DFT results

the Cu vacancy on Al/Cu-terminated C2/m CuAl(20-1), top atoms shifted to the lowest form found in the cut's own cell, cell with β = 125° | RPBE + transition-state theory with r2SCAN vibrations (remark: the same calculation in r2SCAN missed its lab check on pure metals' adatoms; a lower path may exist; this form of the face wouldn't be stable in equilibrium) | log10 of the defect diffusion coefficient in cm²/s at 300 °C perpendicular to [0-10] -11.5
cubic Mo3Si (space group #223), Si_i defect | r2SCAN + transition-state theory with an assumed prefactor (remark: this method missed its lab check on diffusion in compounds; its lowest form is Si on Mo's site plus Mo interstitial; a lower path may exist; the path's top is no true saddle, so the barrier is a little low) | lg D of the migrating defect, D in cm² s⁻¹, 300 °C -6.9
cubic AlPt (space group #198), V_PtV_Al | PBEsol + transition-state theory with r2SCAN vibrations (remark: the same calculation in r2SCAN missed its lab check on diffusion in compounds; a lower path may exist) | lg D of the migrating defect, D in cm² s⁻¹, 300 °C -12.4
orthorhombic NiAl3 (space group #62), v_Al defect | PBEsol + transition-state theory with r2SCAN vibrations (remark: the same calculation in r2SCAN missed its lab check on diffusion in compounds) | log10 Dd ∥ b (defect diffusivity in cm²/s, T = 300 °C) -7.0